Nb2Ir3Co3 [P-6m2] | PET-OMat-S (machine-learned potential) | wavenumber of the lowest-lying optical phonon at the Brillouin zone centre (negative if imaginary): 109.8 cm-1
monoclinic intermetallic FeCo3Ni [P21/m] | MACE-MPA-0 (machine-learned potential) | mean atomic volume: 11.2 Å3/atom
cubic hafnium indium nitride Hf3InN [Pm-3m] | DFT-r2SCAN | E_form: -0.84 eV/atom
tetragonal intermetallic Sc4Au3Cu [P4/mmm] | DFT-PBEsol | E_form: -0.71 eV/atom
trigonal Ga3Al5N7P [P3m1] | DFT (LDA) (remark: doubtful: it includes the strain energy of another functional's geometry) | E_form: -1.08 eV/atom
Zr6GaP2 [P-62m], +3% biaxial strain in the (0001) plane | DFT-r2SCAN | lattice constant a: 7.479 angstrom | c: 3.722 angstrom | mass per unit volume: 6.254 g cm⁻³ | mean NN distance: 2.795 angstrom | shortest Ga–X distance (X in the first shell): 2.692 angstrom | longest Ga bond length in the first coordination shell: 3.090 angstrom
hexagonal titanium vanadium aluminum nitride Ti3VAl2N2 [P-6m2] | DFT-r2SCAN | mean atomic volume: 12.7 Å3/atom
rhombohedral lead tin magnesium sulfide Pb2Sn2MgS5 [R3m] | DFT-HSE06 | theoretical bandgap energy: 0.30 eV
monoclinic yttrium sulfide Y5S6 [C2/m] | DFT-r2SCAN | D(E) averaged from about 0.4 eV below to about 0.4 eV above EF: 0.351 states/eV per atom
C12H12Br2Cl2CuN2 [P-1], +3% biaxial strain in the (001) plane | HSE06+D3 | maximum site-projected spin moment: 0.584 μ_B
monoclinic strontium lithium silicide Sr3Li4Si2 [C2/m] | PET-MAD-S 1.6 (machine-learned potential) (remark: doubtful: it relaxed to a cell whose proportions differ from the given one's by over 8%; without LO-TO splitting) | top zone-centre optical mode: 367 cm-1
tetragonal cadmium lead selenide CdPb4Se5 [I4/mmm], at the lattice parameters of CdSn4Se5 | PET-OMat-S (machine-learned potential) | Voigt–Reuss–Hill shear modulus: 22.83 GPa | VRH Young's modulus: 60.48 GPa | elastic stiffness constant C11: 87.97 GPa | elastic stiffness constant C12: 63.79 GPa | elastic stiffness constant C13: 18.91 GPa | elastic stiffness constant C33: 137.7 GPa